Task: estimate the r2SCAN meta-GGA result for the (110) facet of eulytine-type Bi$_{4}$Ge$_{3}$O$_{12}$ (terminated by O over a half-occupied layer of Bi, O and Ge).
Answer: outer atoms move out from slab middle (O) -0.30 Å

Task: estimate the r²SCAN+U result for BaMo2O3(PO4)(P2O7) (space group Cc).
Answer: formation energy -2.46 eV per atom

Task: estimate the r2SCAN meta-GGA result for the neutral point defect v$_{Ba}$ in BaO$_{8}$TiV$_{2}$ (space group P-3m1) (Ba-rich).
Answer: change of net moment 0.0 μB

Q: What does HSE06 hybrid DFT give for the (010) facet of BaRe$_{2}$O$_{8}$·H$_{2}$O (space group P-1) (terminated by a half-occupied layer of O$_{2}$H$_{4}$ over O, from the bulk band edges)?
A: The electron affinity is 3.38 eV.

Q: What does HSE06 hybrid DFT give for the (111) facet of IrO$_{6}$PdSr$_{3}$ (space group C2/c) (terminated by Sr over Sr and 2 O, from the bulk band edges)?
A: The ionization energy is 3.12 eV.

Task: estimate the r2SCAN meta-GGA result for the (10-10) facet of GeMnTa (space group P-62m) (terminated by Mn over Ge).
Answer: work function 3.99 eV

Task: estimate the r2SCAN meta-GGA result for the (101) facet of ordered AgIn$_{0.5}$Ga$_{0.5}$S$_{2}$ (space group I-4) (terminated by S over Ga, from the bulk band edges).
Answer: ionization energy 6.09 eV

Task: estimate the HSE06 hybrid DFT result for the (010) facet of CaN$_{2}$Ti (space group Pmmn) (terminated by CaN2Ti over CaN2Ti, from the bulk band edges).
Answer: electron affinity 2.48 eV